Computed values

crystal; system; method; remark; result
amorphous Al2O3 with 7.2×10¹⁴ OH/cm²; "reaction O-H* + MoCl5 → O-MoCl4* + HCl at a full inhibitor layer of pyrrole (bound by pyrrole + OH* → C4H4N* + H2O; 2.7 per nm²), less one molecule per cell,, A = 1.11 nm² per cell"; HSE06-D3(BJ)//r²SCAN+rVV10; "not checked against measurements; an unconfirmed saddle; one patch of a glass that a learned potential made; the slab has a lower form"; "transition-state energy (relative to the separated reactants) -1.04 eV; shift of the transition-state energy by the inhibitor (inhibited less uninhibited surface, each at its best site) 0.40 eV"
α-cristobalite SiO2(101) with 4.9 single silanols per nm²; reaction O-H* + MoCl5 → O-MoCl4* + HCl, 1.63 nm² cell; r²SCAN+rVV10; "this method missed its lab check on barriers; a higher saddle may lie on the way"; transition-state energy (relative to the separated reactants) -0.99 eV
amorphous HfO2 with 6.7×10¹⁴ OH/cm²; "reaction O-H* + HfCl4 → O-HfCl3* + HCl at a full inhibitor layer of methanesulfonic acid (bound by MeSO3H + OH* → CH3SO3* + H2O; 4.2 per nm²), less one molecule per cell,, A = 1.19 nm² per cell"; ωB97M-V//r²SCAN+rVV10; "not checked against measurements; one patch of a glass that a learned potential made; the reference layer relaxed to a lower form"; "transition-state energy (relative to the separated reactants) -0.60 eV; activation barrier (from the adsorbed state) 0.79 eV; shift of the transition-state energy by the inhibitor (inhibited less uninhibited surface, each at its best site) 1.00 eV; reaction energy (from the separated reactants to the separated products) -0.64 eV"
clean Ru(0001); "reaction Ru(dmbd)(CO)3 → Ru(dmbd)(CO)2* + CO* (Ru(dmbd)(CO)3 = tricarbonyl(2,3-dimethylbutadiene)ruthenium) at a full inhibitor layer of acetic acid (bound by AcOH → C2H3O2* + ½ H2; 7.6 per nm²), less one molecule per cell,, A = 1.57 nm² per cell"; rev-vdW-DF2//r²SCAN+rVV10; "not checked against measurements; a higher saddle may lie on the way; from a constrained structure, not a true saddle; the inhibitors move aside, over an unknown barrier"; "transition-state energy (relative to the separated reactants) 2.02 eV; activation barrier (from the adsorbed state) 2.39 eV"